Calculated properties

According to r²SCAN, an O atom (bonded to 3 In and 1 Zn; 3.35 Å from the defect) at an O vacancy (charge +2; the missing O was bonded to 2 In and 1 Zn; nearest metals In at 2.4 Å, Zn at 2.6 Å, In at 2.8 Å, In at 3.0 Å and In at 3.1 Å) in amorphous In-Zn mixed oxide with a molar In-to-Zn ratio of 2:1 (remark: not checked against measurements; a learned potential made the glass; without the cell's charged background, about 0.2 eV higher per unit of positive charge; with the core hole its sign may differ) has a ΔE_B(O 1s, initial state) with respect to the pristine-film O average of 0.21 eV and an initial-state contribution to the O 1s binding energy shift, referenced to the same atom with no defect present of 0.02 eV.
According to r²SCAN, an O atom (bonded to 1 In and 2 Ga; 2.84 Å from the defect) at an O vacancy holding one H (charge -1; as H on metal; the missing O was bonded to 1 In, 2 Ga and 1 Zn; nearest metals Ga at 1.6 Å, Ga at 1.8 Å, Zn at 2.5 Å, In at 2.8 Å and Ga at 3.3 Å) in amorphous In-Ga-Zn oxide (In:Ga:Zn = 2:3:1) (remark: not checked against measurements; a learned potential made the glass; metals trap two of the electrons, and in HSE06 such forms are almost never as stable as charge +1; without the cell's charged background, about 0.2 eV higher per unit of positive charge; with the core hole its sign may differ) has a ΔE_B(O 1s, initial state) with respect to the pristine-film O average of -0.54 eV and an initial-state contribution to the O 1s binding energy shift, referenced to the same atom with no defect present of 0.03 eV.
According to r²SCAN, an O atom (bonded to 2 Ga and 2 Zn; 3.82 Å from the defect) at interstitial H (charge +1; as a hydroxyl; nearest metals Ga at 2.4 Å, Zn at 2.6 Å, Ga at 2.7 Å, Zn at 2.9 Å and Ga at 3.1 Å) in amorphous Ga-Zn mixed oxide with a molar Ga-to-Zn ratio of 1:1 (remark: not checked against measurements; a learned potential made the glass; without the cell's charged background, about 0.2 eV higher per unit of positive charge; with the core hole its sign may differ) has a ΔE_B(O 1s, initial state) with respect to the pristine-film O average of 0.45 eV and an initial-state contribution to the O 1s binding energy shift, referenced to the same atom with no defect present of 0.10 eV.
At the r²SCAN level, an O atom (bonded to 2 In and 2 Ga; 2.74 Å from the defect) at an O vacancy with one H 3.2 Å away (charge -1; as H on metal; the missing O was bonded to 3 In and 1 Ga; the metals nearest to the vacant site are Zn at 1.4 Å, In at 1.8 Å, In at 2.3 Å, Ga at 3.0 Å and Ga at 3.5 Å) in amorphous InGaZnO4 with a low mass density of 5.53 g cm⁻³ (remark: not checked against measurements; a learned potential made the glass; metals trap two of the electrons, and in HSE06 such forms are almost never as stable as charge +1; includes a lasting rearrangement of the glass; without the cell's charged background, about 0.2 eV higher per unit of positive charge; with the core hole its sign may differ) shows a ΔE_B(O 1s, initial state) with respect to the pristine-film O average of 0.57 eV and an initial-state contribution to the O 1s binding energy shift, referenced to the same atom with no defect present of 0.21 eV.
At the r²SCAN level, an O atom (bonded to 2 Ga and 1 Zn; 2.55 Å from the defect) at an O vacancy with one H 2.3 Å away (charge -1; as H on metal; the missing O was bonded to 2 Ga and 1 Zn; the metals nearest to the vacant site are Zn at 1.2 Å, Ga at 1.7 Å, Ga at 2.5 Å, Ga at 3.0 Å and Ga at 3.1 Å) in amorphous Ga-Zn mixed oxide with a molar Ga-to-Zn ratio of 2:1 (remark: not checked against measurements; a learned potential made the glass; metals trap two of the electrons; without the cell's charged background, about 0.2 eV higher per unit of positive charge; with the core hole its sign may differ) shows a ΔE_B(O 1s, initial state) with respect to the pristine-film O average of 0.23 eV and an initial-state contribution to the O 1s binding energy shift, referenced to the same atom with no defect present of -0.05 eV.
According to r²SCAN, an O atom (bonded to 2 In and 1 Zn; 3.61 Å from the defect) at an O vacancy (charge +2; the missing O was bonded to 1 In, 2 Ga and 1 Zn; nearest metals In at 2.3 Å, Ga at 2.3 Å, Ga at 2.4 Å, Zn at 2.9 Å and Ga at 3.0 Å) in amorphous In-Ga-Zn oxide (In:Ga:Zn = 3:2:1) (remark: not checked against measurements; a learned potential made the glass; without the cell's charged background, about 0.2 eV higher per unit of positive charge; with the core hole its sign may differ) has a ΔE_B(O 1s, initial state) with respect to the pristine-film O average of 0.00 eV and an initial-state contribution to the O 1s binding energy shift, referenced to the same atom with no defect present of 0.20 eV.
According to r²SCAN, an O atom (bonded to 3 Ga; 3.37 Å from the defect) at an O vacancy (charge +2; the missing O was bonded to 1 In and 2 Ga; nearest metals In at 2.4 Å, Ga at 2.9 Å, In at 3.3 Å, Ga at 3.4 Å and Ga at 3.5 Å) in amorphous In-Ga mixed oxide with a molar In-to-Ga ratio of 1:1 (remark: not checked against measurements; a learned potential made the glass; includes a lasting rearrangement of the glass; without the cell's charged background, about 0.2 eV higher per unit of positive charge; with the core hole its sign may differ) has a ΔE_B(O 1s, initial state) with respect to the pristine-film O average of 0.35 eV and an initial-state contribution to the O 1s binding energy shift, referenced to the same atom with no defect present of -0.04 eV.
According to r²SCAN, an O atom (bonded to 1 Ga and 3 Zn; 3.01 Å from the defect) at interstitial H (charge -1; as a hydroxyl; nearest metals In at 2.5 Å, Zn at 2.6 Å, In at 2.7 Å, In at 2.7 Å and Zn at 2.8 Å) in amorphous In-Ga-Zn oxide (In:Ga:Zn = 1:2:1) (remark: not checked against measurements; a learned potential made the glass; it may ionize in a larger cell; metals trap two of the electrons, and in HSE06 such forms are almost never as stable as charge +1; includes a lasting rearrangement of the glass; without the cell's charged background, about 0.2 eV higher per unit of positive charge; with the core hole its sign may differ) has a ΔE_B(O 1s, initial state) with respect to the pristine-film O average of 0.15 eV and an initial-state contribution to the O 1s binding energy shift, referenced to the same atom with no defect present of -0.17 eV.
According to r²SCAN, an O atom (bonded to 3 Ga; 3.44 Å from the defect) at interstitial H (charge +1; as a hydroxyl; nearest metals Ga at 2.4 Å, Ga at 2.5 Å, Ga at 2.9 Å, Ga at 3.1 Å and Zn at 3.3 Å) in amorphous Ga-Zn oxide (Ga:Zn = 5:1) (remark: not checked against measurements; a learned potential made the glass; without the cell's charged background, about 0.2 eV higher per unit of positive charge; with the core hole its sign may differ) has a ΔE_B(O 1s, initial state) with respect to the pristine-film O average of 0.60 eV and an initial-state contribution to the O 1s binding energy shift, referenced to the same atom with no defect present of 0.00 eV.
According to r²SCAN, an O atom (neighbours Ga at 1.86 Å (which has 4 O), Ga at 1.86 Å (4 O), Ga at 2.08 Å (5 O), Zn at 2.38 Å (4 O); 3.11 Å from the defect) at an O vacancy holding one H (charge -1; as H on metal; the missing O was bonded to 1 In, 1 Ga and 1 Zn; nearest metals Zn at 2.2 Å, Ga at 2.2 Å, In at 2.5 Å, Ga at 2.8 Å and Zn at 3.1 Å) in amorphous In-Ga-Zn oxide (In:Ga:Zn = 1:4:1) (remark: not checked against measurements; a learned potential made the glass; it may ionize in a larger cell; metals trap two of the electrons, and in HSE06 such forms are almost never as stable as charge +1; without the cell's charged background, about 0.2 eV higher per unit of positive charge; with the core hole its sign may differ) has a ΔE_B(O 1s, initial state) with respect to the pristine-film O average of 0.48 eV and an initial-state contribution to the O 1s binding energy shift, referenced to the same atom with no defect present of 0.41 eV.
According to r²SCAN, an O atom (bonded to 3 In and 1 Ga; 3.06 Å from the defect) at interstitial H (charge -1; as H on metal; nearest metals Ga at 1.7 Å, In at 1.9 Å, Ga at 3.1 Å, Ga at 3.2 Å and In at 3.2 Å) in amorphous In-Ga mixed oxide with a molar In-to-Ga ratio of 1:2 (remark: not checked against measurements; a learned potential made the glass; usually not the lowest form at this charge; includes a lasting rearrangement of the glass; without the cell's charged background, about 0.2 eV higher per unit of positive charge; with the core hole its sign may differ) has a ΔE_B(O 1s, initial state) with respect to the pristine-film O average of 0.35 eV and an initial-state contribution to the O 1s binding energy shift, referenced to the same atom with no defect present of -0.09 eV.
According to r²SCAN, an O atom (bonded to 2 In and 1 Ga; 3.01 Å from the defect) at an O vacancy holding one H (charge +1; as H on metal; the missing O was bonded to 2 In and 2 Ga; nearest metals Ga at 1.8 Å, Ga at 2.6 Å, In at 2.7 Å, Ga at 3.5 Å and Ga at 3.5 Å) in amorphous In-Ga mixed oxide with a molar In-to-Ga ratio of 2:1 (remark: not checked against measurements; a learned potential made the glass; includes a lasting rearrangement of the glass; without the cell's charged background, about 0.2 eV higher per unit of positive charge; with the core hole its sign may differ) has a ΔE_B(O 1s, initial state) with respect to the pristine-film O average of 0.27 eV and an initial-state contribution to the O 1s binding energy shift, referenced to the same atom with no defect present of -0.01 eV.
At the r²SCAN level, an O atom (bonded to 2 In and 1 Ga; 3.30 Å from the defect) at an O vacancy (charge +2; the missing O was bonded to 2 In, 1 Ga and 1 Zn; nearest metals Ga at 2.1 Å, Zn at 2.4 Å, In at 2.4 Å, In at 2.7 Å and Ga at 3.0 Å) in a-InGaZnO (In:Ga:Zn = 2:1:2) (remark: not checked against measurements; a learned potential made the glass; includes a lasting rearrangement of the glass; without the cell's charged background, about 0.2 eV higher per unit of positive charge; with the core hole its sign may differ) shows a ΔE_B(O 1s, initial state) with respect to the pristine-film O average of 0.23 eV and an initial-state contribution to the O 1s binding energy shift, referenced to the same atom with no defect present of -0.27 eV.